Simulation summary

Q: What does r²SCAN give for YCd3 in Cmcm?
A: The energy below which phonons contribute half of the electrical resistivity at 77 K is 8.6 meV.

Q: What does r²SCAN give for L12 Cu3Al in Pm-3m?
A: The energy below which phonons contribute half of the electrical resistivity at 77 K is 15 meV.

Q: What does PBEsol+SOC give for sudburyite (palladium antimonide)?
A: The energy below which phonons contribute half of the electrical resistivity at 77 K is 7.3 meV.

Q: What does PBEsol+SOC give for YZnSn2 in P4/nmm?
A: The energy below which phonons contribute half of the electrical resistivity at 77 K is 4.1 meV.